Computed values

VTe2 (Pa-3) by HSE06 => magnetic moment per atom 1.00 μ_B/atom
Cd4CaSr3O8 (Pm), with the lattice vectors of Sr3CaZn4O8 by PBEsol => me* 0.29 m₀